Computed values

Compound, Case, Method, Remark, Minimum separation d_min between tantalum and nitrogen atoms [Å], Average bond vector change in regions remote from the dopants [Å]
vacuum-separated Hf0.5Zr0.5O2 (100) slab containing 6 cation planes and constructed from the non-centrosymmetric orthorhombic structure (space group Pca2_1), "polar axis c, Hf and Zr in alternate planes, 1×2 cell, bare, doped with 1 Ta for Hf and 1 N for O per 51 Å² cell, dopants in the middle layers", r2SCAN+rVV10, not checked against measurements; the doped film is only metastable, 1.95, 0.02